DFT results

Zr₄Pt₂Pd₂AlGa₃ in Imm2 by SG4 (remark: doubtful: it includes the strain energy of another functional's geometry) => heat of formation -0.9 eV per atom
Fe12CoNi3 in Pm-3m by DFT-PBEsol => heat of formation 0.0 eV per atom
YSc₆N₇ in Immm by GAM => heat of formation -1.2 eV per atom
MgScHf in P4/nmm by r2SCAN+SOC (remark: doubtful: it includes the strain energy of another functional's geometry) => heat of formation 0.0 eV per atom
Ba2CaAg2S4 in C2/m by r2SCAN+SOC (remark: doubtful: it includes the strain energy of another functional's geometry) => heat of formation -1.7 eV per atom
Nb₆Ag₃Hg in Amm2 by DFT-PBEsol => heat of formation 0.1 eV per atom
Cs₂Ge₃Te₅ in C2/m by r2SCAN+rVV10 => heat of formation -0.5 eV per atom
In₂Al₃P₃Sb₂ in R3m by DFT-HSE06 (remark: doubtful: it includes the strain energy of another functional's geometry) => heat of formation -0.3 eV per atom
Nb₄BC₇ in P-6m2 by MS-B86bl => heat of formation 0.5 eV per atom
Y6Rh4Zn5Au in Amm2 by DFT-r2SCAN => heat of formation -0.7 eV per atom
CuAg3Ge2S6 in P1 by BEEF-vdW (remark: doubtful: it includes the strain energy of another functional's geometry) => heat of formation -0.3 eV per atom
MnFeGe in Pmmn by SevenNet-l3i5 (machine-learned potential) => heat of formation -0.1 eV per atom
Mn3CrGa2 in Amm2 by TPSS (remark: doubtful: it includes the strain energy of another functional's geometry) => heat of formation -0.1 eV per atom
Hf₄Zr₂AlAs₂ in Amm2 by DFT-PBEsol => heat of formation -0.7 eV per atom
Sc3Ru2Co in Cmmm by DFT-HSE06 (remark: doubtful: it includes the strain energy of another functional's geometry) => heat of formation -0.6 eV per atom
Mg₄Pt₂Ga₃ in C2/m by DFT-PBEsol => heat of formation -0.5 eV per atom
FePd6Au5 in Cmmm by SevenNet-0 (machine-learned potential) => heat of formation -0.1 eV per atom
Sn₃Se₂S₄, 2D slab by TPSS => heat of formation -0.5 eV per atom
Hf3TiS4Se4 in Cm, sheet, 1 layer by rVV10 => heat of formation -1.3 eV per atom
In₃Ga₂P₅ in C2 by DFT (LDA) (remark: doubtful: it includes the strain energy of another functional's geometry) => heat of formation -0.3 eV per atom
FrCuO in Cmcm by DFT-HSE06 => heat of formation -0.9 eV per atom
CsYbI3 in Pnma by DFT (LDA) (remark: doubtful: it includes the strain energy of another functional's geometry) => heat of formation -1.9 eV per atom
In4AsSb3 in C2/m by PET-OMat-S (machine-learned potential) => heat of formation 0.0 eV per atom
InSiO₃ in P-31m by AM05 (remark: doubtful: it includes the strain energy of another functional's geometry) => heat of formation -1.9 eV per atom